| Formula | Case | Functional | Remark | Migration volume ΔV_m = ∂E_m/∂P [Å^3] | Slope of migration energy vs. tensile biaxial strain in the (001) plane [meV/%] | Minimum strain derivative of the migration barrier over orientations, uniaxial stress along [100] (tensile strain positive) [meV/%] | max. dE_m/dε over orientations (uniaxial stress ∥ [100], tensile ε > 0) [meV/%] |
|---|---|---|---|---|---|---|---|
| A-type La₂O₃ | interstitial Pt (Ptᵢ) diffusion, path: the lowest for long-range travel within one plane, charge 0 | r2SCAN | a rival form or path lies close; not checked against measurements | -2.8 | 28 | -31 | 43 |